| compound | symmetry | system | theory | result |
|---|---|---|---|---|
| Ru₂Co₂NiAl₅ | No. 38 | (010) facet, 6.1 Å film | r2SCAN meta-GGA | mean distance to the closest neighbouring atom 2.493 angstrom; separation of the film's two opposite outermost atomic planes 4.162 angstrom; separation of the closest pair of atoms 2.429 angstrom |
| Hf₃Ir₂RhAl₃ | No. 189 | (101̄0) facet, 18.6 Å film | r2SCAN+rVV10 | E_vac − EF 4.28 eV |
| YAg₄Al₈ | No. 12 | - | v2-sregTM | DOS within ~0.4 eV of EF 0.300 states/eV per atom |
| Ga₂NAs | No. 160 | (112̄0) facet, 3.6 Å film | DFT-LDA | EA 3.71 eV |